Li2HgMnCl6 in R3; r2SCAN+U; electron density of states mass: 0.69 m_e; effective density of conduction states at 300 K: 1.4e+19 per cm³; distance to the next conduction band of its spin: 0.43 eV; hole mass: 2.5 m_e; hole density of states mass: 3.5 m_e; effective density of valence states at 300 K: 1.6e+20 per cm³
BaNdMn2O5 in P4/mmm, no. 123; hybrid DFT (HSE06) (remark: 4f levels left out); theoretical band gap: 0.00 eV
Ti7Co6 in R-3m, no. 166; DFT (r2SCAN); plasma frequency: 1.71 eV; rms Fermi velocity: 1.40 ×10⁵ m/s; resistivity times mean free path: 25.2 ×10⁻¹⁶ Ω m²; lowest plasma frequency: 1.47 eV; highest plasma frequency: 1.83 eV; resistivity times mean free path along best axis: 21.5 ×10⁻¹⁶ Ω m²
Pt2Bi5 in C2/c, no. 15; r2SCAN+rVV10; states at the Fermi level per eV per atom of its element (Pt 5d): 0.17; states at the Fermi level per eV per atom of its element (Bi 6s): 0.036; states at the Fermi level per eV per atom of its element (Bi 6p): 0.48
Ca5YSe6 in C2/m; r2SCAN+rVV10; reflectance (450 nm): 16 %; reflectance (550 nm): 13 %; reflectance (633 nm): 10 %; reflectance (650 nm): 9 %
TaNb3Ga2B2 in P3m1, no. 156; DFT (r2SCAN); interband ε2 (0.5 eV): 32; interband ε2 (0.75 eV): 29; interband ε2 (1 eV): 28; interband ε2 (1.25 eV): 25; interband ε2 (1.5 eV): 21; interband ε2 (2 eV): 18
Au2Zn8Ga in C2/m; DFT (r2SCAN); electrons per atom (filled shells, Au 5d): 9.8; band centre from the Fermi level (filled shells, Au 5d): -5.37 eV; electrons per atom (filled shells, Zn 3d): 10; band centre from the Fermi level (filled shells, Zn 3d): -7.85 eV; electrons per atom (filled shells, Ga 4s): 1.7; band centre from the Fermi level (filled shells, Ga 4s): -6.44 eV
BaGa4Se7 in Pc; r2SCAN+rVV10; bulk modulus: 36 GPa
Er2CuB4O10 in P2_1/c, no. 14; DFT (r2SCAN); net moment without 4f moments: 1 μB per formula unit; magnetisation without 4f moments: 0.077 T
Ce4PuS10 in I4/m, no. 87; DFT (r2SCAN); electrons per atom (filled shells, Ce 5d): 2.0; electrons per atom (filled shells, Ce 4f): 1.1; band centre from the valence band top (filled shells, Ce 4f): -0.90 eV; electrons per atom (filled shells, Pu 6d): 2.3; electrons per atom (filled shells, Pu 5f): 5.1; band centre from the valence band top (filled shells, Pu 5f): -1.24 eV
ZrRh4Zn2Ga in P4/mmm, no. 123; DFT (r2SCAN); resistivity times mean free path along worst axis: 22.8 ×10⁻¹⁶ Ω m²
AuAl5Te8 in P-42m, no. 111; r2SCAN+rVV10; mean electron effective mass: 0.51 electron masses